NiPtAg₂Ru₄ (space group P4/mmm) was studied in PBEsol, where its average volume per atom equals 14.2 Å³/atom.